Simulation summary

DFT (PBEsol) predicts that HfNbTi2O8 in Cm (+1.5% biaxial strain in the (001) plane, other dimensions held) has a mean NN distance of 1.915 angstrom, a min. O–1NN distance of 1.796 angstrom and a longest O–X distance (X = first-shell neighbor) of 2.297 angstrom.